DFT results

the gas-phase reaction RuOF → RuF + O was studied in a collision-limit estimate on ωB97M-V//PBE0-D3(BJ) with Lindemann falloff (remark: not checked against measurements; unsure, as CCSD(T) disagrees; a ground state's spin is unsure; spin-orbit coupling is treated only roughly), where its log10 of an upper bound on the rate constant in s⁻¹ (300 °C, in 100 Pa of N2) equals -34.9.
Within transition-state theory on ωB97M-V with Lindemann falloff, the gas-phase reaction Sc(acac)3 → Sc(acac)2(CH3) + CH3C(O)CHCO (acac: acetylacetonate) (remark: this method missed its lab check on main-group rates; the saddle lies below the separated products; a bond opens before this saddle, over an unknown barrier) is found to have a log10 of an upper bound on the rate constant in s⁻¹ (300 °C, in 100 Pa of N2) of -13.7.